DFT results

Si on Ga's site with added H near the interface of amorphous SiO2 on β-Ga2O3(-201), interface 1, 2.5 Å deep in β-Ga2O3 by HISS (remark: one site in one model; shallow levels aren't counted; its depth differs with its charge) -> stable charge across the gap of β-Ga2O3 2 e